We ran revPBE on MgSiO3 [C2/m] (remark: doubtful: it includes the strain energy of another functional's geometry) and found that its formation enthalpy is -2.56 eV/atom. When MgSiO3 (orthoenstatite, Pbca) is measured, the formation enthalpy is -1546 kJ/mol, or -3.2052 eV/atom (298 K).
We ran SevenNet-l3i5 (machine-learned potential) on Al8P4Sb3As [R3m] and found that its formation enthalpy is -0.38 eV/atom.